Simulation summary

r²SCAN+D3(BJ)-ATM predicts that the (001) surface of BaTiO3 (space group C2/m) (18.1 Å film) has a computed direct gap Eg,dir of 3.583 eV. Experiment gives bulk BaTiO3 (tetragonal, P4mm) a smallest direct gap of 3.05 eV (single crystal, 298 K, from k^2 extrapolation, optical absorption edge).